Computed values

- Li3Pb2Lu3Te8 (space group P2/m, No. 10): r2SCAN+rVV10 bulk modulus B 37 GPa
- In4Bi3Sb (space group P-43m): r2SCAN+rVV10 bulk modulus B 40 GPa